B1 NaCl, (110) slab, outermost layer a half-occupied layer of NaCl, subsurface NaCl / r²SCAN / outer atoms move out from slab middle (Na): -0.19 Å / outer atoms move out from slab middle (Cl): -0.03 Å